Computed values

## Ga2AlAs3 (P3m1, trigonal), +1.2% (0001) biaxial strain
PBEsol+D3(BJ) results
mean electron mass: 0.05 m_e

## ordered Ga0.75Al0.25P (P3m1, trigonal), uniaxial strain ∥ [0001]: -2%
LDA results
mean electron mass: 0.17 m_e

## GeSi2O6 (C2, monoclinic), uniaxial strain ∥ [100]: +2.4%
r²SCAN results
mean electron mass: 0.54 m_e

## Cd6TeS3Se2 (Cm, monoclinic), -1% (001) biaxial strain
r²SCAN results
mean electron mass: 0.12 m_e

## CuAlI3Br (Cm, monoclinic)
PBE+D3(BJ) results
mean electron mass: 0.65 m_e

## WMo3SSe7, sheet, -1% biaxial strain in its plane
r²SCAN results
mean electron mass: 0.51 m_e

## beta-trisilicon tetranitride
vdW-DF-cx results
mean electron mass: 0.49 m_e
expt.: Si3N4 (amorphous): electron mass 0.5 m_e (film, approximate value)

## Si2As2O (Cmc2_1, orthorhombic)
PBEsol+D3(BJ) results
mean electron mass: 0.37 m_e

## CSi2O6 (C222, orthorhombic)
r2SCAN+D3(BJ) results
mean electron mass: 0.53 m_e

## KYBiTaO6 (P4mm), on the lattice of KLaBiTaO6
GGA-PBE results
mean electron mass: 0.47 m_e

## Ga5Al3Se6S2 (P3m1), +2% biaxial strain in the (0001) plane
LDA results
mean electron mass: 0.13 m_e

## Rb2TaNbO6 (Fm-3m)
WC results
mean electron mass: 0.39 m_e